Relaxed structures from a DFT study of PH3 adsorbed on bare RuO2(110)

They can include metastable forms and reference structures, such as a clean host or a free molecule. Learned potentials proposed many of the starting structures, and made any amorphous part.

A slab (H3O72PRu36, net moment 9.4 μB), relaxed in r2SCAN+rVV10 with the first 36 atoms held:
112
Lattice="11.253 0 0 -4.1649 10.4539 0 0 0 26" pbc="T T F"
O 0 0 5
O 8.683 1.742 5
O 6.114 3.484 5
O 3.544 5.227 5
O 0.975 6.969 5
O -1.594 8.711 5
O 2.367 0.725 6.229
Ru 4.341 0.871 6.229
Ru 9.967 0.871 6.229
O 6.316 1.017 6.229
O -0.202 2.467 6.229
Ru 1.772 2.613 6.229
Ru 7.398 2.613 6.229
O 3.747 2.759 6.229
O 8.481 4.21 6.229
Ru -0.797 4.356 6.229
Ru 4.829 4.356 6.229
O 1.177 4.501 6.229
O 5.911 5.952 6.229
Ru 2.26 6.098 6.229
Ru 7.886 6.098 6.229
O -1.392 6.244 6.229
O 3.342 7.694 6.229
Ru -0.31 7.84 6.229
Ru 5.316 7.84 6.229
O 7.29 7.986 6.229
O 0.773 9.436 6.229
Ru -2.879 9.582 6.229
Ru 2.747 9.582 6.229
O 4.721 9.728 6.229
O 0 0 7.457
O 8.683 1.742 7.457
O 6.114 3.484 7.457
O 3.544 5.227 7.457
O 0.975 6.969 7.457
O -1.594 8.711 7.457
O 4.34 0.87 8.101
O 1.771 2.613 8.102
O -0.792 4.362 8.103
O 7.89 6.103 8.102
O 5.319 7.846 8.103
O 2.746 9.581 8.102
Ru 3.056 1.742 9.327
Ru 0.489 3.485 9.331
Ru -2.079 5.231 9.329
Ru 6.605 6.974 9.328
Ru 4.032 8.713 9.33
Ru 1.461 10.452 9.327
Ru 0.001 0.003 9.401
O 1.974 0.146 9.386
O 6.707 1.598 9.38
Ru 8.683 1.746 9.413
O -0.598 1.892 9.377
O 4.142 3.338 9.38
Ru 6.116 3.487 9.413
O 8.089 3.635 9.374
O 1.575 5.08 9.387
Ru 3.549 5.228 9.413
O 5.524 5.375 9.373
O -0.998 6.827 9.392
Ru 0.976 6.971 9.406
O 2.953 7.114 9.38
O 7.686 8.57 9.392
Ru -1.593 8.714 9.433
O 0.38 8.857 9.386
O 5.111 10.312 9.382
O 4.335 0.861 10.56
O 1.769 2.604 10.575
O -0.794 4.36 10.57
O 7.891 6.105 10.564
O 5.32 7.845 10.568
O 2.742 9.579 10.571
O 11.234 0.035 11.341
O 8.68 1.762 11.343
O 6.122 3.495 11.345
O 3.568 5.228 11.341
O 1.005 6.966 11.35
O -1.586 8.725 11.367
Ru 4.359 0.892 12.411
Ru 1.778 2.623 12.429
Ru -0.787 4.365 12.425
Ru 7.894 6.105 12.418
Ru 5.321 7.852 12.422
Ru 2.755 9.589 12.426
O 6.31 1.008 12.608
O -0.189 2.503 12.636
O 3.743 2.749 12.611
O 8.504 4.245 12.62
O 1.182 4.482 12.619
O 5.938 5.985 12.62
O -1.383 6.248 12.602
O 3.371 7.718 12.63
Ru -0.238 7.799 12.578
O 7.288 7.993 12.583
Ru -2.952 9.625 12.556
O 4.706 9.723 12.62
O 2.381 0.733 12.693
Ru 9.945 0.902 12.693
Ru 7.405 2.629 12.658
Ru 4.843 4.366 12.66
Ru 2.3 6.085 12.692
O 0.782 9.451 12.654
O 11.196 0.042 13.808
O 8.676 1.757 13.816
O 6.12 3.492 13.787
O 3.566 5.224 13.817
O 1.042 6.931 13.796
O -1.633 8.697 14.055
H 3.916 0.049 15.031
P -1.341 9.634 15.215
H -2.448 10.442 15.517
H -1.008 8.916 16.375

A slab (H3O72PRu36, net moment 10.7 μB), relaxed in r2SCAN+rVV10 with the first 36 atoms held:
112
Lattice="11.253 0 0 -4.1649 10.4539 0 0 0 26" pbc="T T F"
O 0 0 5
O 8.683 1.742 5
O 6.114 3.484 5
O 3.544 5.227 5
O 0.975 6.969 5
O -1.594 8.711 5
O 2.367 0.725 6.229
Ru 4.341 0.871 6.229
Ru 9.967 0.871 6.229
O 6.316 1.017 6.229
O -0.202 2.467 6.229
Ru 1.772 2.613 6.229
Ru 7.398 2.613 6.229
O 3.747 2.759 6.229
O 8.481 4.21 6.229
Ru -0.797 4.356 6.229
Ru 4.829 4.356 6.229
O 1.177 4.501 6.229
O 5.911 5.952 6.229
Ru 2.26 6.098 6.229
Ru 7.886 6.098 6.229
O -1.392 6.244 6.229
O 3.342 7.694 6.229
Ru -0.31 7.84 6.229
Ru 5.316 7.84 6.229
O 7.29 7.986 6.229
O 0.773 9.436 6.229
Ru -2.879 9.582 6.229
Ru 2.747 9.582 6.229
O 4.721 9.728 6.229
O 0 0 7.457
O 8.683 1.742 7.457
O 6.114 3.484 7.457
O 3.544 5.227 7.457
O 0.975 6.969 7.457
O -1.594 8.711 7.457
O 4.342 0.872 8.101
O 1.778 2.614 8.098
O -0.797 4.368 8.102
O 7.892 6.106 8.11
O 5.327 7.845 8.102
O 2.746 9.588 8.098
Ru 5.628 0.001 9.328
Ru 3.058 1.743 9.328
Ru 0.492 3.486 9.315
Ru 9.155 5.246 9.349
Ru 6.625 6.961 9.349
Ru 4.031 8.716 9.315
Ru 0.001 0.006 9.405
O 1.976 0.15 9.382
O 6.708 1.6 9.38
Ru 8.683 1.751 9.41
O -0.596 1.895 9.365
O 4.143 3.339 9.38
Ru 6.117 3.49 9.413
O 8.088 3.641 9.369
O 1.577 5.082 9.384
Ru 3.553 5.229 9.41
O 5.529 5.376 9.369
O -0.998 6.829 9.397
Ru 0.981 6.972 9.405
O 2.956 7.117 9.366
O 7.688 8.569 9.397
Ru -1.592 8.716 9.431
O 0.383 8.86 9.383
O 5.112 10.315 9.384
O -0.799 4.353 10.54
O 5.315 7.838 10.54
O 4.34 0.869 10.569
O 1.773 2.607 10.573
O 7.883 6.094 10.623
O 2.741 9.582 10.573
O -0.007 0.059 11.342
O 8.676 1.774 11.336
O 6.131 3.509 11.344
O 3.577 5.231 11.336
O 1.032 6.984 11.342
O -1.585 8.727 11.356
Ru 4.351 0.885 12.419
Ru 1.791 2.608 12.427
Ru -0.771 4.345 12.382
Ru 5.297 7.861 12.382
Ru 2.735 9.598 12.427
O -1.308 6.21 12.519
O 7.228 8.053 12.519
O 2.39 0.724 12.646
O 6.3 1.018 12.619
O -0.183 2.492 12.633
O 3.754 2.744 12.619
O 8.557 4.221 12.642
O 1.189 4.473 12.604
O 5.894 6.026 12.643
O 3.358 7.721 12.633
Ru -0.245 7.808 12.567
O 0.763 9.457 12.646
Ru -2.934 9.631 12.567
O 4.691 9.729 12.604
Ru 9.938 0.901 12.686
Ru 7.413 2.641 12.666
Ru 4.85 4.379 12.666
Ru 2.299 6.08 12.686
Ru 7.913 6.137 12.689
O 11.193 0.045 13.767
O 8.659 1.746 13.815
O 6.138 3.52 13.795
O 3.557 5.205 13.816
O 1.039 6.93 13.768
O -1.756 8.473 13.966
H 7.576 5.64 14.182
P -2.6 7.228 14.48
H -1.723 6.54 15.338
H 7.69 7.788 15.339

A slab (H3O72PRu36, net moment 5.7 μB), relaxed in rev-vdW-DF2 with the first 36 atoms held:
112
Lattice="11.316 0 0 -4.1882 10.5124 0 0 0 26.1456" pbc="T T F"
O 0 0 5.028
O 8.732 1.752 5.028
O 6.148 3.503 5.028
O 3.564 5.256 5.028
O 0.981 7.008 5.028
O -1.603 8.76 5.028
O 2.38 0.729 6.264
Ru 4.365 0.876 6.264
Ru 10.023 0.876 6.264
O 6.351 1.023 6.264
O -0.203 2.481 6.264
Ru 1.782 2.628 6.264
Ru 7.439 2.628 6.264
O 3.768 2.775 6.264
O 8.528 4.234 6.264
Ru -0.802 4.38 6.264
Ru 4.856 4.38 6.264
O 1.184 4.526 6.264
O 5.944 5.985 6.264
Ru 2.273 6.132 6.264
Ru 7.93 6.132 6.264
O -1.4 6.279 6.264
O 3.361 7.737 6.264
Ru -0.312 7.884 6.264
Ru 5.346 7.884 6.264
O 7.331 8.031 6.264
O 0.777 9.489 6.264
Ru -2.895 9.636 6.264
Ru 2.762 9.636 6.264
O 4.747 9.783 6.264
O 0 0 7.499
O 8.732 1.752 7.499
O 6.148 3.503 7.499
O 3.564 5.256 7.499
O 0.981 7.008 7.499
O -1.603 8.76 7.499
O 4.367 0.877 8.157
O 1.785 2.628 8.156
O -0.803 4.383 8.159
O 7.931 6.134 8.157
O 5.349 7.884 8.159
O 2.762 9.639 8.156
Ru 5.659 0.001 9.373
O 1.981 0.14 9.429
O 6.753 1.615 9.434
Ru 3.075 1.753 9.373
O -0.602 1.892 9.424
O 4.169 3.367 9.434
Ru 0.492 3.503 9.366
O 8.127 3.646 9.427
O 1.585 5.118 9.43
Ru 9.209 5.266 9.379
O 5.548 5.395 9.427
O -1.002 6.871 9.433
Ru 6.652 7 9.379
O 2.961 7.149 9.425
O 7.735 8.62 9.433
Ru 4.053 8.762 9.366
O 0.378 8.9 9.429
O 5.148 10.374 9.43
Ru 0 0.001 9.457
Ru 8.734 1.754 9.457
Ru 6.149 3.505 9.459
Ru 3.565 5.258 9.457
Ru 0.981 7.009 9.457
Ru -1.602 8.762 9.458
O 4.367 0.877 10.599
O 1.784 2.627 10.602
O -0.805 4.38 10.581
O 7.926 6.126 10.618
O 5.348 7.882 10.581
O 2.761 9.637 10.602
O 0.001 0.012 11.39
O 8.741 1.76 11.39
O 6.157 3.517 11.393
O 3.568 5.267 11.39
O 0.991 7.014 11.39
O -1.599 8.767 11.391
Ru 4.372 0.884 12.472
Ru 1.793 2.632 12.481
Ru -0.788 4.384 12.451
Ru 5.344 7.898 12.451
Ru 2.761 9.648 12.481
O 2.406 0.752 12.636
O 6.339 1.013 12.624
O -0.179 2.512 12.63
O 3.764 2.759 12.624
O 8.572 4.249 12.648
O 1.175 4.509 12.617
O 5.944 6.032 12.648
Ru 7.941 6.148 12.617
O -1.386 6.253 12.611
O 3.38 7.771 12.631
O 7.302 8.035 12.611
O 0.788 9.522 12.636
O 4.734 9.768 12.617
Ru 10.029 0.885 12.702
Ru 7.454 2.641 12.698
Ru 4.863 4.398 12.698
Ru 2.279 6.14 12.702
Ru -0.31 7.885 12.693
Ru -2.896 9.639 12.693
O 0.005 0.009 13.795
O 8.728 1.742 13.803
O 6.169 3.534 13.796
O 3.556 5.249 13.803
O 0.987 7.016 13.795
O -1.639 8.709 13.808
P 8.005 6.242 14.97
H -2.033 6.177 15.583
H 7.486 7.411 15.583
H 7.314 5.236 15.695

A slab (H3O72PRu36, net moment 8 μB), relaxed in vdW-DF2 with the first 36 atoms held:
112
Lattice="11.6063 0 0 -4.2956 10.7821 0 0 0 26.8164" pbc="T T F"
O 0 0 5.157
O 8.956 1.797 5.157
O 6.306 3.593 5.157
O 3.655 5.391 5.157
O 1.006 7.188 5.157
O -1.644 8.985 5.157
O 2.441 0.748 6.425
Ru 4.477 0.898 6.425
Ru 10.28 0.898 6.425
O 6.514 1.049 6.425
O -0.208 2.545 6.425
Ru 1.828 2.695 6.425
Ru 7.63 2.695 6.425
O 3.865 2.846 6.425
O 8.747 4.342 6.425
Ru -0.822 4.493 6.425
Ru 4.981 4.493 6.425
O 1.214 4.642 6.425
O 6.097 6.139 6.425
Ru 2.331 6.29 6.425
Ru 8.134 6.29 6.425
O -1.436 6.44 6.425
O 3.447 7.936 6.425
Ru -0.32 8.086 6.425
Ru 5.483 8.086 6.425
O 7.519 8.237 6.425
O 0.797 9.732 6.425
Ru -2.969 9.883 6.425
Ru 2.833 9.883 6.425
O 4.869 10.034 6.425
O 0 0 7.691
O 8.956 1.797 7.691
O 6.306 3.593 7.691
O 3.655 5.391 7.691
O 1.006 7.188 7.691
O -1.644 8.985 7.691
O 4.479 0.899 8.368
O 1.83 2.695 8.366
O -0.824 4.495 8.369
O 8.134 6.29 8.369
O 5.486 8.086 8.37
O 2.832 9.885 8.366
Ru 5.804 0 9.619
Ru 3.153 1.797 9.619
Ru 0.503 3.594 9.611
Ru 9.443 5.402 9.628
Ru 6.824 7.177 9.628
Ru 4.158 8.985 9.611
Ru 0 0.001 9.7
O 2.034 0.146 9.673
O 6.924 1.652 9.676
Ru 8.957 1.798 9.7
O -0.616 1.944 9.668
O 4.273 3.449 9.676
Ru 6.306 3.595 9.703
O 8.338 3.742 9.672
O 1.622 5.245 9.671
Ru 3.656 5.392 9.7
O 5.691 5.536 9.672
O -1.03 7.044 9.676
Ru 1.006 7.188 9.7
O 3.039 7.335 9.668
O 7.931 8.838 9.675
Ru -1.644 8.986 9.703
O 0.389 9.131 9.673
O 5.277 10.636 9.671
O 4.478 0.898 10.884
O 1.829 2.694 10.887
O -0.827 4.493 10.867
O 8.13 6.285 10.902
O 5.486 8.082 10.867
O 2.832 9.884 10.886
O 0.001 0.009 11.679
O 8.962 1.8 11.681
O 6.312 3.603 11.683
O 3.656 5.397 11.681
O 1.013 7.191 11.679
O -1.644 8.987 11.682
Ru 4.481 0.902 12.801
Ru 1.836 2.694 12.807
Ru -0.812 4.491 12.778
Ru 5.478 8.095 12.778
Ru 2.829 9.89 12.807
Ru 8.14 6.299 12.946
O 2.464 0.769 12.978
Ru 10.283 0.901 13.042
O 6.498 1.033 12.97
O -0.187 2.572 12.974
Ru 7.642 2.701 13.031
O 3.856 2.824 12.97
O 8.79 4.352 12.986
Ru 4.982 4.504 13.031
O 1.2 4.619 12.966
O 6.091 6.182 12.986
Ru 2.333 6.292 13.042
O -1.422 6.407 12.957
O 3.464 7.966 12.974
Ru -0.316 8.081 13.027
O 7.484 8.238 12.957
O 0.808 9.761 12.977
Ru -2.977 9.884 13.027
O 4.852 10.012 12.966
O 0 0.008 14.162
O 8.956 1.786 14.164
O 6.323 3.618 14.152
O 3.646 5.387 14.164
O 1.013 7.191 14.162
O -1.673 8.944 14.155
P 8.187 6.368 15.381
H -2.154 6.294 15.999
H 7.665 7.522 15.999
H 7.493 5.356 16.076

A slab (H3O72PRu36, net moment 7.5 μB), relaxed in RPBE with the first 36 atoms held:
112
Lattice="11.4398 0 0 -4.234 10.6274 0 0 0 26.4316" pbc="T T F"
O 0 0 5.083
O 8.827 1.771 5.083
O 6.216 3.542 5.083
O 3.603 5.314 5.083
O 0.991 7.085 5.083
O -1.621 8.856 5.083
O 2.406 0.737 6.332
Ru 4.413 0.885 6.332
Ru 10.133 0.885 6.332
O 6.421 1.034 6.332
O -0.205 2.508 6.332
Ru 1.801 2.656 6.332
Ru 7.521 2.656 6.332
O 3.809 2.805 6.332
O 8.622 4.28 6.332
Ru -0.81 4.428 6.332
Ru 4.909 4.428 6.332
O 1.196 4.576 6.332
O 6.009 6.051 6.332
Ru 2.297 6.199 6.332
Ru 8.017 6.199 6.332
O -1.415 6.348 6.332
O 3.398 7.822 6.332
Ru -0.315 7.97 6.332
Ru 5.404 7.97 6.332
O 7.411 8.119 6.332
O 0.786 9.593 6.332
Ru -2.927 9.741 6.332
Ru 2.793 9.741 6.332
O 4.799 9.889 6.332
O 0 0 7.581
O 8.827 1.771 7.581
O 6.216 3.542 7.581
O 3.603 5.314 7.581
O 0.991 7.085 7.581
O -1.621 8.856 7.581
O 4.414 0.886 8.245
O 1.803 2.657 8.244
O -0.814 4.432 8.248
O 8.018 6.2 8.249
O 5.409 7.968 8.248
O 2.792 9.743 8.244
Ru 5.721 0 9.477
O 2.002 0.14 9.537
O 6.827 1.632 9.54
Ru 3.108 1.772 9.477
O -0.61 1.912 9.532
O 4.215 3.404 9.54
Ru 0.496 3.542 9.47
O 8.215 3.685 9.538
O 1.602 5.173 9.535
Ru 9.306 5.325 9.49
O 5.608 5.452 9.538
O -1.013 6.947 9.541
Ru 6.728 7.073 9.49
O 2.993 7.226 9.532
O 7.82 8.714 9.541
Ru 4.099 8.856 9.47
O 0.381 8.996 9.538
O 5.204 10.487 9.534
Ru 0 0.001 9.566
Ru 8.829 1.772 9.566
Ru 6.216 3.543 9.57
Ru 3.604 5.315 9.566
Ru 0.992 7.085 9.566
Ru -1.621 8.857 9.569
O 4.414 0.886 10.721
O 1.803 2.656 10.725
O -0.815 4.43 10.707
O 8.015 6.196 10.75
O 5.408 7.967 10.707
O 2.792 9.742 10.725
O 0 0.007 11.521
O 8.833 1.774 11.522
O 6.221 3.551 11.525
O 3.604 5.32 11.522
O 0.998 7.086 11.522
O -1.621 8.857 11.525
Ru 4.416 0.888 12.608
Ru 1.808 2.656 12.615
Ru -0.802 4.427 12.589
Ru 5.4 7.978 12.589
Ru 2.79 9.747 12.615
O 2.431 0.762 12.79
O 6.402 1.013 12.783
O -0.183 2.539 12.79
Ru 7.533 2.66 12.85
O 3.797 2.779 12.783
O 8.667 4.29 12.811
Ru 4.909 4.44 12.85
O 1.18 4.55 12.783
O 6.003 6.096 12.811
Ru 8.024 6.209 12.793
O -1.403 6.311 12.787
O 3.417 7.854 12.79
Ru -0.31 7.964 12.847
O 7.373 8.117 12.787
O 0.799 9.625 12.79
Ru -2.935 9.744 12.847
O 4.781 9.865 12.783
Ru 10.136 0.889 12.863
Ru 2.299 6.202 12.863
O 6.226 3.558 13.946
O -1.643 8.825 13.95
O 0.004 0.015 13.965
O 8.824 1.754 13.967
O 3.589 5.304 13.967
O 1.004 7.094 13.965
P 8.065 6.27 15.174
H -2.109 6.21 15.813
H 7.531 7.419 15.813
H 7.382 5.252 15.889

A slab (H3O72PRu36, net moment 3.4 μB), relaxed in rev-vdW-DF2 with the first 36 atoms held:
112
Lattice="11.316 0 0 -4.1882 10.5124 0 0 0 26.1456" pbc="T T F"
O 0 0 5.028
O 8.732 1.752 5.028
O 6.148 3.503 5.028
O 3.564 5.256 5.028
O 0.981 7.008 5.028
O -1.603 8.76 5.028
O 2.38 0.729 6.264
Ru 4.365 0.876 6.264
Ru 10.023 0.876 6.264
O 6.351 1.023 6.264
O -0.203 2.481 6.264
Ru 1.782 2.628 6.264
Ru 7.439 2.628 6.264
O 3.768 2.775 6.264
O 8.528 4.234 6.264
Ru -0.802 4.38 6.264
Ru 4.856 4.38 6.264
O 1.184 4.526 6.264
O 5.944 5.985 6.264
Ru 2.273 6.132 6.264
Ru 7.93 6.132 6.264
O -1.4 6.279 6.264
O 3.361 7.737 6.264
Ru -0.312 7.884 6.264
Ru 5.346 7.884 6.264
O 7.331 8.031 6.264
O 0.777 9.489 6.264
Ru -2.895 9.636 6.264
Ru 2.762 9.636 6.264
O 4.747 9.783 6.264
O 0 0 7.499
O 8.732 1.752 7.499
O 6.148 3.503 7.499
O 3.564 5.256 7.499
O 0.981 7.008 7.499
O -1.603 8.76 7.499
O 4.367 0.878 8.158
O 1.79 2.631 8.155
O -0.802 4.388 8.158
O 7.936 6.141 8.166
O 5.354 7.887 8.159
O 2.762 9.645 8.155
Ru 5.66 0.002 9.374
O 1.985 0.141 9.429
O 6.752 1.618 9.437
Ru 3.076 1.754 9.374
Ru 8.733 1.759 9.447
O -0.601 1.897 9.412
O 4.173 3.367 9.437
Ru 0.497 3.505 9.363
O 8.127 3.655 9.422
O 1.586 5.12 9.434
Ru 3.571 5.26 9.447
Ru 9.21 5.27 9.391
O 5.556 5.398 9.422
O -1.003 6.873 9.443
Ru 6.656 7.002 9.391
O 2.965 7.152 9.413
O 7.736 8.62 9.443
Ru 4.053 8.767 9.363
O 0.376 8.904 9.43
O 5.15 10.377 9.433
Ru 0.004 0.004 9.454
Ru 6.152 3.509 9.464
Ru 0.983 7.013 9.454
Ru -1.602 8.763 9.462
O 4.367 0.877 10.6
O 1.783 2.619 10.605
O -0.8 4.379 10.573
O 5.344 7.886 10.573
O 2.754 9.634 10.605
O 7.928 6.129 10.661
O 0.003 0.057 11.396
O 8.737 1.786 11.376
O 6.17 3.536 11.4
O 3.594 5.273 11.376
O 1.032 7.031 11.396
O -1.595 8.773 11.407
Ru -0.765 4.378 12.436
Ru 5.331 7.918 12.436
Ru 4.383 0.9 12.473
Ru 1.81 2.629 12.491
Ru 2.753 9.662 12.491
O 2.417 0.743 12.648
O 6.349 1.028 12.614
O -0.17 2.518 12.643
O 3.774 2.774 12.614
O 1.197 4.501 12.6
O -1.322 6.248 12.567
O 3.382 7.782 12.643
Ru -0.256 7.869 12.637
O 7.274 8.092 12.567
O 0.777 9.528 12.648
Ru -2.93 9.682 12.637
O 4.719 9.786 12.6
Ru 9.993 0.92 12.706
Ru 7.477 2.65 12.696
O 8.613 4.243 12.668
Ru 4.863 4.423 12.696
Ru 2.325 6.119 12.706
O 5.923 6.067 12.669
Ru 7.957 6.171 12.732
O 11.293 0.035 13.754
O 6.18 3.55 13.751
O 1.021 6.999 13.754
O 8.712 1.729 13.87
O 3.55 5.228 13.87
O -1.76 8.53 14.063
H 7.586 5.624 14.214
P -2.618 7.264 14.552
H -1.74 6.565 15.418
H 7.724 7.82 15.419

A slab (H3O72PRu36, net moment 7.6 μB), relaxed in vdW-DF2 with the first 36 atoms held:
112
Lattice="11.6063 0 0 -4.2956 10.7821 0 0 0 26.8164" pbc="T T F"
O 0 0 5.157
O 8.956 1.797 5.157
O 6.306 3.593 5.157
O 3.655 5.391 5.157
O 1.006 7.188 5.157
O -1.644 8.985 5.157
O 2.441 0.748 6.425
Ru 4.477 0.898 6.425
Ru 10.28 0.898 6.425
O 6.514 1.049 6.425
O -0.208 2.545 6.425
Ru 1.828 2.695 6.425
Ru 7.63 2.695 6.425
O 3.865 2.846 6.425
O 8.747 4.342 6.425
Ru -0.822 4.493 6.425
Ru 4.981 4.493 6.425
O 1.214 4.642 6.425
O 6.097 6.139 6.425
Ru 2.331 6.29 6.425
Ru 8.134 6.29 6.425
O -1.436 6.44 6.425
O 3.447 7.936 6.425
Ru -0.32 8.086 6.425
Ru 5.483 8.086 6.425
O 7.519 8.237 6.425
O 0.797 9.732 6.425
Ru -2.969 9.883 6.425
Ru 2.833 9.883 6.425
O 4.869 10.034 6.425
O 0 0 7.691
O 8.956 1.797 7.691
O 6.306 3.593 7.691
O 3.655 5.391 7.691
O 1.006 7.188 7.691
O -1.644 8.985 7.691
O 4.48 0.9 8.369
O 1.834 2.696 8.366
O -0.821 4.5 8.368
O 8.137 6.295 8.379
O 5.49 8.09 8.368
O 2.831 9.889 8.366
Ru 5.804 0.001 9.622
Ru 3.154 1.798 9.622
Ru 0.507 3.594 9.608
Ru 9.441 5.406 9.642
Ru 6.829 7.177 9.642
Ru 4.157 8.989 9.608
Ru 0.002 0.004 9.689
O 2.037 0.145 9.675
O 6.924 1.655 9.679
Ru 8.957 1.802 9.696
O -0.616 1.949 9.655
O 4.276 3.451 9.679
Ru 6.309 3.599 9.701
O 8.338 3.75 9.667
O 1.625 5.246 9.673
Ru 3.66 5.394 9.696
O 5.698 5.539 9.667
O -1.032 7.046 9.686
Ru 1.008 7.191 9.69
O 3.044 7.337 9.656
O 7.933 8.836 9.686
Ru -1.644 8.986 9.713
O 0.387 9.134 9.675
O 5.278 10.639 9.673
O 4.477 0.897 10.886
O 1.83 2.687 10.89
O -0.823 4.49 10.86
O 8.131 6.286 10.94
O 5.481 8.086 10.86
O 2.825 9.882 10.89
O -0.006 0.053 11.672
O 8.96 1.821 11.673
O 6.325 3.622 11.683
O 3.677 5.404 11.673
O 1.057 7.201 11.672
O -1.64 8.993 11.708
Ru 4.487 0.911 12.803
Ru 1.85 2.691 12.818
Ru -0.793 4.483 12.764
Ru 5.464 8.11 12.764
Ru 2.821 9.903 12.818
O -1.351 6.403 12.911
O 7.454 8.303 12.911
O 2.465 0.752 12.979
O 6.502 1.046 12.962
O -0.176 2.577 12.985
Ru 7.649 2.719 13.024
O 3.866 2.832 12.962
O 8.831 4.348 13.013
Ru 4.996 4.518 13.024
O 1.214 4.611 12.954
O 6.072 6.219 13.013
O 3.465 7.978 12.985
Ru -0.253 8.056 12.954
O 0.792 9.756 12.979
Ru -3.023 9.934 12.954
O 4.84 10.022 12.954
Ru 10.262 0.924 13.051
Ru 2.361 6.281 13.051
Ru 8.162 6.332 13.097
O 11.573 0.039 14.142
O 6.331 3.631 14.133
O 1.054 7.171 14.142
O 8.948 1.777 14.182
O 3.64 5.376 14.182
O -1.814 8.736 14.434
H 7.774 5.759 14.568
P -2.665 7.481 14.959
H -1.803 6.774 15.821
H 7.967 8.02 15.821

A slab (H3O72PRu36, net moment 7 μB), relaxed in RPBE with the first 36 atoms held:
112
Lattice="11.4398 0 0 -4.234 10.6274 0 0 0 26.4316" pbc="T T F"
O 0 0 5.083
O 8.827 1.771 5.083
O 6.216 3.542 5.083
O 3.603 5.314 5.083
O 0.991 7.085 5.083
O -1.621 8.856 5.083
O 2.406 0.737 6.332
Ru 4.413 0.885 6.332
Ru 10.133 0.885 6.332
O 6.421 1.034 6.332
O -0.205 2.508 6.332
Ru 1.801 2.656 6.332
Ru 7.521 2.656 6.332
O 3.809 2.805 6.332
O 8.622 4.28 6.332
Ru -0.81 4.428 6.332
Ru 4.909 4.428 6.332
O 1.196 4.576 6.332
O 6.009 6.051 6.332
Ru 2.297 6.199 6.332
Ru 8.017 6.199 6.332
O -1.415 6.348 6.332
O 3.398 7.822 6.332
Ru -0.315 7.97 6.332
Ru 5.404 7.97 6.332
O 7.411 8.119 6.332
O 0.786 9.593 6.332
Ru -2.927 9.741 6.332
Ru 2.793 9.741 6.332
O 4.799 9.889 6.332
O 0 0 7.581
O 8.827 1.771 7.581
O 6.216 3.542 7.581
O 3.603 5.314 7.581
O 0.991 7.085 7.581
O -1.621 8.856 7.581
O 4.414 0.886 8.246
O 1.806 2.656 8.244
O -0.811 4.433 8.246
O 5.41 7.972 8.247
O 2.79 9.746 8.244
O 8.02 6.204 8.255
Ru 5.72 0 9.479
O 2.006 0.138 9.541
O 6.826 1.634 9.542
Ru 3.108 1.771 9.479
O -0.61 1.915 9.524
O 4.217 3.404 9.542
Ru 0.499 3.541 9.467
O 8.215 3.691 9.533
O 1.603 5.174 9.538
Ru 9.306 5.327 9.497
O 5.614 5.454 9.533
O -1.016 6.947 9.549
Ru 6.729 7.073 9.497
O 2.996 7.227 9.524
O 7.821 8.712 9.548
Ru 4.096 8.859 9.467
O 0.377 8.999 9.541
O 5.205 10.489 9.538
Ru 0.003 0.001 9.559
Ru 8.828 1.775 9.562
Ru 6.218 3.546 9.569
Ru 3.607 5.315 9.562
Ru 0.991 7.088 9.559
Ru -1.621 8.856 9.581
O 4.413 0.883 10.724
O 1.803 2.647 10.729
O -0.813 4.424 10.7
O 5.402 7.967 10.7
O 2.783 9.739 10.729
O 8.016 6.198 10.772
O -0.005 0.043 11.522
O 8.829 1.793 11.515
O 6.232 3.566 11.529
O 3.623 5.322 11.515
O 1.033 7.096 11.522
O -1.621 8.857 11.549
Ru 4.42 0.894 12.609
Ru 1.823 2.647 12.627
Ru -0.783 4.413 12.576
Ru 5.381 7.991 12.576
Ru 2.776 9.757 12.627
O -1.334 6.302 12.737
O 7.339 8.178 12.737
O 2.431 0.739 12.798
O 6.402 1.024 12.78
O -0.174 2.538 12.8
Ru 7.538 2.676 12.85
O 3.807 2.784 12.78
O 8.703 4.284 12.836
O 1.195 4.535 12.771
Ru 4.922 4.45 12.85
O 5.984 6.128 12.837
Ru -0.256 7.935 12.788
O 3.413 7.862 12.8
O 0.778 9.617 12.798
Ru -2.982 9.783 12.788
O 4.762 9.873 12.771
Ru 10.109 0.909 12.867
Ru 2.328 6.184 12.868
Ru 8.043 6.237 12.904
O 11.41 0.037 13.937
O 6.237 3.574 13.939
O 1.037 7.071 13.937
O 8.813 1.747 13.988
O 3.587 5.291 13.988
O -1.789 8.608 14.259
H 7.686 5.711 14.387
P -2.65 7.338 14.73
H -1.793 6.623 15.606
H 7.808 7.87 15.606
